r²SCAN+rVV10 run on HfZrPtTe4S2 in Cm, monoclinic finished: energy of formation = -0.8 eV per atom
LDA run on Ba2IrCu in R3m finished: energy of formation = -0.1 eV per atom
PBEsol run on Fe3GaZn2 in P6/mmm (remark: not the ground state) finished: energy of formation = 0.1 eV per atom
PBEsol run on BaSrLa4Cd2O10 in I422, tetragonal finished: energy of formation = -2.7 eV per atom
optB86b-vdW run on CGe2Si5 in R3m (remark: doubtful: it includes the strain energy of another functional's geometry) finished: energy of formation = 0.3 eV per atom
HSE06 run on Sr-Pt-Hg compound SrPt2Hg3 in P6/mmm, hexagonal finished: energy of formation = -0.4 eV per atom
PET-MAD-S 1.6 (machine-learned potential) run on platinum indium boride (Pt2In2B) in Immm, orthorhombic finished: energy of formation = -0.3 eV per atom
RPA@r²SCAN run on Ti-Mn-Co-Sn compound TiMnCoSn in F-43m, cubic finished: energy of formation = -0.3 eV per atom